DFT results

Crystal & Symmetry & System & Functional & Remark & Result \\
\hline
monoclinic HfO2 & P21/c & Al on Hf's site next to La on Hf's site & HSE06 & the host may rearrange around Al_Hf–La_Hf(+1); a lower state of Al_Hf–La_Hf(+1) may be missing; shallow levels aren't counted & most positive stable charge state 1 e \\
YHfAu4 & P4/mmm, tetragonal & (100) slab, outermost layer YAu2, subsurface HfAu2 and, on the other side, outermost layer HfAu2, subsurface YAu2 & r2SCAN & - & avg. surface energy γs 1.76 J/m^2; mean direction-averaged surface stress (tensile positive) 0.6 N/m \\